| crystal | case | method | remark | E_B(O 1s) (adsorbate-free surface E_vac = 0, calibrated to one experimental line) [eV] | XPS chemical shift of O 1s from the substrate component [eV] | final-state (screening) contribution to the O 1s binding energy shift from the substrate line [eV] |
|---|---|---|---|---|---|---|
| hydroxylated MgO(111), with 13.1 bridging OH per nm² | O atom (in C5H5MgO3; bonded to 2 O) of the adsorbed product of the step O-Mg(C5H5)* + O3 → O-Mg(C5H5O3)* (earlier: MgCp2 binds at O-H and loses Cp as CpH), coverage 1.09 per nm² | r2SCAN ΔSCF on r2SCAN+rVV10 geometries | its lab check passed, but had no case like this; the product may have lower forms; less sure, as electrons probably drifted into a level that the hole pulls down | 536.97 | 4.74 | -0.21 |